Q: What does PBEsol give for the (11-20) surface of NiAl3 (R-3m) (5.6 Å film)?
A: The density of states within about 0.2 eV of the Fermi energy is 0.466 states/eV per atom.

Q: What does PBE+rVV10L give for InAlSbBi (R3m, No. 160)?
A: The theoretical electronic band gap is 0.00 eV.

Q: What does PBEsol give for Ni4Mn4Co4CuFe3 (I4mm, No. 107) (remark: doubtful: it includes the strain energy of another functional's geometry)?
A: The mixing energy relative to FeCoMnNi and CuCoMnNi in the P4mm structure is -8.168 meV/atom.

Task: estimate the PBEsol result for the neutral As vacancy (VAs) (next to 1 Al and 3 B) in Al4B2As3Sb3 (P3m1, No. 156) (cell size N_atoms = 36) (remark: doubtful).
Answer: total spin magnetic moment of the cell 0.325 μB and highest spin moment of any atom 0.040 μB

Task: estimate the PBE result for an isolated sheet of MoCoS2Se2 (Cm, No. 8) (1 layer thick) (remark: doubtful: it includes the strain energy of another functional's geometry).
Answer: ΔEf -0.38 eV per atom

Q: What does rev-vdW-DF2 give for the neutral Te vacancy (VTe) (next to 3 Bi and 3 Sn) in BiSnSbTe4 (R3m, No. 160) (vs. pure elements, 28 atoms/cell)?
A: The formation energy E_f is 1.93 eV.

Task: estimate the PBEsol result for the (110) surface of MnCoSn2 (Fm-3m) (6.7 Å film) (remark: not the ground state).
Answer: nearest-neighbor distance averaged over all atoms 2.676 Å, geometric slab thickness excluding atomic radii 5.005 Å and separation of the closest pair of atoms 2.528 Å

Q: What does rev-vdW-DF2 give for MnP-type PdSi (Pnma, No. 62)?
A: The density of states within about 0.2 eV of the Fermi energy is 0.277 states/eV per atom.